Computed values

- triclinic bismuth oxide BiO2 (space group #2), Re_Bi defect (6-fold site), substitution level 1/12: PET-OMat-S (machine-learned potential) energy of substitution -3.77 eV
- Mg3Zr2 (space group R-3m), Nb substituting for Zr, 1 in 14: SevenNet-l3i5 (machine-learned potential) energy of substitution 0.54 eV
- cubic WAl12 intermetallic (space group #204), Ge_W defect, substitution level 1/4: GGA-PBEsol energy of substitution 2.13 eV
- monoclinic zirconium titanium tantalum nitride ZrTi2TaN4 (space group #10), F_N defect (next to 2 Ta, 3 Ti and 1 Zr), substitution level 1/16: HSE06 energy of substitution -0.26 eV